Computed values

Q: What does RPBE give for a single W adatom on Mo(110) with Ru in a quarter of its top layer (remark: the same calculation in r2SCAN+rVV10 missed its lab check on metal adatoms; the added element's arrangement is assumed)?
A: The ΔE_ads from the free atom (negative = exothermic) is -6.285 eV.

Q: What does PBEsol ΔSCF on r2SCAN geometries give for the Ge_{Ga}-Be_{Ga} associate in β-Ga2O3 [C2/m, no. 12] (charge 0, on the Ga site with 4 O at 1.84 to 1.87 Å, atom: Ge with 4 O at 1.76 to 1.79 Å, part of the defect) (remark: such values missed their lab check)?
A: The Ge 2p XPS chemical shift vs. Ge on the Ga site (q = +1) is -0.41 eV.

Task: estimate the HSE result for an interstitial O atom close to the interface between SiO2 and 4H-SiC(11-20) (0.8 Å past interface 1 into the amorphous SiO2, for q = +1 bound to 2 Si, for q = -2 bound to 2 Si, E_F at the 4H-SiC valence-band edge, reference O2 molecules) (remark: one site in one model; its rebonding leaves an atom further out short of a bond; the defect moves or rebonds away from this site; not converged with the cell's size; its depth differs with its charge; not checked against measurements).
Answer: ΔH_f (q = -2) 2.99 eV

Q: What does optB88-vdW//rev-vdW-DF2 give for N2O adsorbed on the (111) face of iridium after preadsorption of 1.9 C5H4CH3 groups per nm² (cell cross-section 1.61 nm^2) (remark: the same calculation in rev-vdW-DF2 missed its lab check on clean surfaces; the clean surface's cell may differ in width)?
A: The change in E_ads with respect to the pristine surface (positive = less strongly bound) is -0.32 eV.

Q: What does r2SCAN-D4//ωB97X-D3(BJ) give for the reactant complex of the gas-phase protolysis YCp3 + N2H4 → Y(NH2NH)Cp2 + CpH (spin-zero state) (remark: not checked against measurements)?
A: The ΔH_298 with respect to the isolated reactants is -84.7 kJ/mol.

Task: estimate the HSE06 (relaxed in HSE06) result for H interstitial in amorphous In-Ga-Zn-O (In:Ga:Zn = 10:1:1) (sample #1 (177 atoms), Fermi level at the CBM, relative to ½H2) (remark: a learned potential made the glass; the activation energy is too high, to judge by measurements).
Answer: ΔE_f(min) + ΔE_m(long-range) for charge state +1 -0.16 eV

Task: estimate the r2SCAN on HSE06 geometries result for N on O's site next to interstitial Cu in α-Al2O3 [R-3c] (charge +1, spin 1/2, about C1 symmetry, nucleus: O with 4 Al at 1.89 to 2.12 Å and 1 Cu at 2.04 Å, 2.04 Å from the atom with the most spin).
Answer: ¹⁷O quadrupolar coupling constant C_Q 2.14 MHz and Voronoi spin population of the atom 0.037 electrons

Task: estimate the r2SCAN ΔSCF on r2SCAN+rVV10 geometries result for a C atom (bonded to H and 2 O) of intact adsorbed HCOOH on chlorinated rutile TiO2(110), with 2.6 terminal Cl and 2.6 bridging Cl per nm² (coverage 0.87 per nm²) (remark: its lab check passed, but had no case like this; less sure, as electrons probably drifted into a level that the hole pulls down).
Answer: BE(C 1s) relative to E_vac of the surface prior to adsorption (single-line experimental calibration) 295.49 eV

Task: estimate the r2SCAN on HSE06 geometries result for the Ag_{Si} defect in 3C-SiC [F-43m, no. 216] (3C polytype, charge -1, spin 1, about C3v symmetry, nucleus: C with 4 Si at 1.87 to 1.90 Å, 2.92 Å from the atom with the most spin, mean of 6 alike).
Answer: Voronoi spin population of the atom 0.036 electrons

Q: What does PBEsol ΔSCF on r2SCAN+rVV10 geometries give for a Sn atom (in C2H7O3Sn; bonded to 3 O, and to 2 O of the surface) of the adsorbed product of the step O-Sn(OMe)3* + H2O → O-Sn(OH)(OMe)2* + MeOH (earlier: Sn(OMe)4 monomer binds at O-H and loses OMe as MeOH) on hydroxylated wz-ZnO(0001) (5.6 μ-OH nm⁻²) (areal coverage of 0.92 per square nanometer) (remark: its lab check passed, but had no case like this; the slab has an unscreened polarization field; the slab's own field lowers the top's lines by roughly 0.2 eV against the substrate's; its calibration, in a metal, may not carry over; the product may have lower forms)?
A: The BE(Sn 3d5/2) relative to E_vac of the surface prior to adsorption (single-line experimental calibration) is 489.51 eV.

Task: estimate the optB88-vdW//rev-vdW-DF2 result for HI adsorbed on Si-terminated MnP-type RhSi(011) (axes b < a < c) precovered with 8.8 I per nm² (1.58 nm² cell) (remark: the same calculation in rev-vdW-DF2 missed its lab check on clean surfaces; an adsorbed state may be short-lived; it binds differently on the clean surface).
Answer: change in E_ads with respect to the pristine surface (positive = less strongly bound) 0.11 eV

Task: estimate the GGA-PBEsol result for the band of the rock of NH2 bonded to N and Ru (mixed with the twist of NH2 bonded to N and Ru; one mode per cell) at the reacting site after the step O-Ru(EtCp)* + N2H4 → O-Ru(NHNH2)* + EtCpH (earlier: Ru(EtCp)(dmpd) binds at O-H and loses dmpd as Hdmpd; dmpd = 2,4-dimethylpentadienyl) on hydroxylated α-cristobalite SiO2(101) (single silanols, 4.9 OH/nm²) (supercell cross-section 1.6 nm²) (remark: not checked against measurements; the product may have lower forms; less sure, as it couples to atoms that were held).
Answer: IR intensity per cell with the field normal to the surface 0.7 km/mol

Q: What does HSE06 ΔSCF on r2SCAN geometries give for the P_{Ge}-Bi_{Ge} associate in α-Ge (at the measured lattice, charge 0, atom: P with 3 Ge at 2.36 Å, part of the defect) (remark: such values missed their lab check, which had only other elements; one k-point can split like atoms by about 0.3 eV)?
A: The P 2p XPS chemical shift vs. P on the Ge site (q = +1) is -1.38 eV.

Q: What does harmonic transition-state theory on optB88-vdW//rev-vdW-DF2 give for the reaction Sc(MeCp)3* → Sc(MeCp)2* + (MeCp)* on Al/Sc-terminated Al3Sc(111) precovered with 2.5 CH3CH(CH2)CH3 per nm² (2.03 nm² cell) (remark: the same calculation in rev-vdW-DF2 missed its lab check on clean surfaces' barriers; the barrier may be too high, as the path starts above the reactants' lowest state; any barrier to entering the layer is left out; only an estimate, as no saddle converged; may be too fast, as any rise to the separated fragments isn't counted)?
A: The log10 of the unblocked reaction probability per gas-surface encounter at 300 °C (no blocking by the layer) is -2.2.

Q: What does HSE give for the Ga_{Ge}-Ga_{Ge} associate in rutile GeO2 (charge 0, spin 1, about Cs symmetry, nucleus: O with 2 Ge at 1.86 to 1.87 Å and 1 Ga at 1.94 Å, 2.71 Å from the atom with the most spin, mean of 2 alike)?
A: The smallest-magnitude principal value of the ¹⁷O hyperfine tensor is -0.54 MHz, the principal component of A(¹⁷O) with the second-largest magnitude is 1.43 MHz, the ¹⁷O A-tensor eigenvalue of largest magnitude is -6.61 MHz and the core-polarization contribution to the ¹⁷O isotropic hyperfine coupling constant is 2.39 MHz.

Task: estimate the PBE0-D3(BJ)/SMD//B3LYP-D4 result for the aqueous cleavage of the Sn-O bond of Sn(CH3)2(OH)-OSn(OH)2CH3 (a cluster model of a tin-oxo resist) by acid hydrolysis with H3O⁺ (hydrolytic pathway, 1 M etchant, 3 added explicit waters) (remark: this method missed its lab check; no saddle was found, so a constrained structure stands in for it; includes the metal's uptake of water; the metal may hold too few waters; forms with a further bridge, which can be much lower, were left out).
Answer: transition-state Gibbs energy with respect to the separated reactants (Sn–O scission, 25 °C) 3.9 kJ/mol

Task: estimate the B3LYP-D4/C-PCM with no outer waters result for [WO(C6H6O7)(OH)(H2O)] in water (distorted octahedral, doublet, ligand bound by 1 alcohol OH and 2 carboxyl O, protonated at carboxyl O and coordinated alcohol O; ligand, in any protonation state: citrate).
Answer: maximum harmonic vibrational wavenumber 3767 cm-1

Q: What does RPBE//rev-vdW-DF2 give for Ru(chd)(CO)3 adsorbed on Ru(10-15) precovered with 5.9 O per nm² (1.69 nm² cell, chd: 1,3-cyclohexadiene) (remark: the same calculation in rev-vdW-DF2 missed its lab check on clean surfaces; a ligand is bound by another atom than usual; the layer rearranges into a higher form than its reference, and a lower one may exist; an adsorbed state may be short-lived; it may split as it lands; the search may have missed a lower arrangement of the layer; it binds differently on the clean surface)?
A: The change in E_ads with respect to the pristine surface (positive = less strongly bound) is 2.13 eV.

Task: estimate the LAK on r2SCAN geometries result for an O atom (bonded to 2 Ga and 1 Zn at 1.87 to 1.96 Å) in a-In–Ga–Zn–O with cation ratio In:Ga:Zn = 1:2:1 (quenched structure 7, no defects) (remark: such values missed their lab check; a learned potential made the glass; the sign means little, as η is near 1).
Answer: NQCC C_Q for ¹⁷O 4.93 MHz

Task: estimate the GGA-PBEsol result for the Ti_{i} defect in bixbyite Sc2O3 (in the lowest-energy configuration along its migration path) (remark: not checked against measurements).
Answer: Ω_rel for q = +2 with E_F at the valence-band maximum 11.0 Å³ and relaxation volume in charge state +2 with the Fermi level at the conduction band minimum 13.0 Å³

Q: What does r2SCAN-D4//ωB97X-D3(BJ) give for an intermediate of the gas-phase ligand exchange CoCl2 + Zn(C2H5)2 → Co(C2H5)Cl + Zn(C2H5)Cl (quartet, with both the old and the new bonds) (remark: not checked against measurements)?
A: The ΔH_298 with respect to the isolated reactants is -101.0 kJ/mol.

Q: What does PBEsol on r2SCAN geometries give for Cd migration by the vacancy mechanism in Nb2N [P-31m] (on Nb's site, paired with a vacancy of Nb) (remark: the same calculation in r2SCAN missed its lab check)?
A: The activation energy of diffusion at a fixed vacancy concentration is 3.07 eV.

Task: estimate the transition-state theory on ωB97M-V//r2SCAN+rVV10 result for the ligand transfer F* + TiCl4 → Cl* + TiFCl3, which hands Cl to a top La atom (originally bonded to 9 F; already with 1 Cl in place of as many F) on (0001) facet of LaF3 (1.33 nm^2 surface supercell) (remark: r2SCAN+rVV10 missed its lab check on barriers; a lower path may exist; other bonds change too; the products lie above the transition state).
Answer: log10 of the rate constant (s⁻¹) from the adsorbed state at 150 °C 7.7, log10 of the rate constant (s⁻¹) from the adsorbed state at 250 °C 8.5 and log10 of the rate constant (s⁻¹) from the adsorbed state at 350 °C 9.1

Task: estimate the r2SCAN+rVV10 result for m-ZrO2 (space group P21/c) with substitutional Y at 6.25% of cation sites and Cl at 3.12% of anion sites (fully relaxed Zr30Y2O62Cl2 supercell, one special quasi-random structure) (remark: not checked against measurements).
Answer: smallest of the three pseudocubic lattice parameters 5.155 Å, intermediate pseudocubic lattice constant 5.271 Å and maximum pseudocubic lattice parameter 5.300 Å

Q: What does G0W0@ωB97X-D3(BJ)//ωB97X-D3(BJ) give for gaseous TeCl(OiPr) (name: chloro(isopropoxo)tellurium) (remark: not checked against measurements)?
A: The binding energy of the occupied level numbered 8 from the HOMO, degenerate sets counted once is 13.7 eV, the binding energy of the occupied level numbered 9 from the HOMO, degenerate sets counted once is 14.1 eV, the binding energy of the occupied level numbered 10 from the HOMO, degenerate sets counted once is 15.2 eV, the binding energy of the occupied level numbered 11 from the HOMO, degenerate sets counted once is 15.7 eV, the binding energy of the occupied level numbered 12 from the HOMO, degenerate sets counted once is 16.4 eV and the binding energy of the occupied level numbered 13 from the HOMO, degenerate sets counted once is 19.1 eV.

Q: What does r2SCAN with a full core hole give for an O atom (neighbours Ga at 1.81 Å (which has 5 O), Ga at 1.91 Å (5 O), Zn at 1.94 Å (5 O)) in amorphous In-Ga-Zn oxide (In:Ga:Zn = 1:4:1) (defect-free, quenched sample 4, 1 eV broadening, energy scale calibrated to ZnO's measured peak) (remark: not checked against measurements; a learned potential made the glass)?
A: The oxygen K-edge photoabsorption cross section at peak 1 of 3 is 0.96 Mb, the σ_peak (O K-edge, 2nd of 3 peaks) is 1.03 Mb and the O K-edge absorption cross section at the 3rd of 3 peaks is 0.81 Mb.

Q: What does HSE06 ΔSCF on r2SCAN+rVV10 geometries give for an F atom (bonded to Si of the surface; F-surface Si 1.61 Å) of reacted XeF2 (split into Xe (with no bond to the surface) and 2 × F (on Si)) on chlorine-passivated Si(111) surface with one Cl per outermost Si atom (areal coverage of 0.87 per square nanometer) (remark: its lab check passed, but had no case like this; other products may be lower)?
A: The BE(F 1s) relative to E_vac of the surface prior to adsorption (single-line experimental calibration) is 690.35 eV.

Task: estimate the rev-vdW-DF2 result for adsorbed SiH2Cl on iPr-dad-precovered (0.6 nm⁻²) Ni/Si-terminated NiSi(111) (1.54 nm² cell, iPr-dad: 1,4-diisopropyl-1,4-diazabutadiene) (remark: this method missed its lab check on clean surfaces).
Answer: ΔE_f (vs. SiH4(g), HCl(g), H2(g)) -1.84 eV

Q: What does r²SCAN give for Sn at the coincidence interface of Ru(0001) with N-terminated TiN(111) (one solute atom per 1.01 nm², matched at 16:13 surface cells, rotated by 13.9°, TiN strained by 0.3% and 0.3%) (remark: not checked against measurements; an idealized interface, with no sites tried inside the TiN)?
A: The ΔE_seg (free surface) for a solute moving from a bulk Ru substitutional site onto the Ru fracture surface, negative if bound is -2.46 eV.

Task: estimate the RPBE result for diffusion of the pair of substitutional Al and a vacancy on Si sites along the Σ11 (113)[1-10] symmetric tilt grain boundary in fluorite CoSi2 (remark: not checked against measurements; a lower path may exist).
Answer: E_m along [1-10] 2.15 eV, E_m along [33-2] 2.37 eV, excess migration barrier over bulk for the easiest direction 0.40 eV and migration barrier in the easiest direction minus the bulk's, plus the segregation energy -1.59 eV

Task: estimate the r²SCAN result for a near-interface V_Si at Al2O3/4H-SiC(0001) (interface 1: Al2O3 on the (0001) Si-polar face of 4H-SiC, site 3.3 Å into the 4H-SiC, 4 C neighbours) (remark: one site in one model; the same calculation in HSE06 missed its lab check).
Answer: effective electron correlation energy, U_eff, of the defect in charge state -2 0.53 eV and effective electron correlation energy, U_eff, of the defect in charge state -3 0.52 eV

Task: estimate the r2SCAN with a full core hole result for an O atom (neighbours Zn at 1.96 Å (which has 4 O), Zn at 1.98 Å (4 O), Zn at 2.03 Å (4 O), In at 2.20 Å (5 O); 2.44 Å from the defect) at an O vacancy (charge 0; the missing O was bonded to 2 In and 2 Zn; nearest metals In at 1.6 Å, In at 1.9 Å, Zn at 2.3 Å, Zn at 2.7 Å and Zn at 2.9 Å) in a-In–Ga–Zn–O with cation ratio In:Ga:Zn = 5:1:6 (broadened by 1 eV, energy scale aligned to the experimental peak of ZnO) (remark: not checked against measurements; a learned potential made the glass).
Answer: O K-edge peak absorption cross section (single peak) 1.32 Mb